DFT results

RbGdHgTe3 (space group No. 63) | r2SCAN+rVV10 | hole effective mass along a 0.20 m₀ | m_h* along c 1.3 m₀ | b-axis hole mass m_h,b 1.9 m₀
Mn2Ni3Ga (space group No. 164) | r²SCAN | cell volume per atom 12.2 Å^3/atom
SrPd4In2Ga (space group No. 166) | r²SCAN | density of states at the Fermi level 0.43 per eV per atom
Cs3RbCu2P2 (space group Pm) | r2SCAN+rVV10 | occupation n_3p per P atom 4.7 | normalized first moment of the occupied P 3p projected density of states about the VBM -1.79 eV